Simulation summary

compound	space group	theory	result
Cs2RbKI4	Pmm2	r2SCAN+rVV10	volume per atom 43.5 Å³/atom
Ca2ScAsO6	C2/m	r²SCAN	total (electronic + ionic) dielectric constant 21.9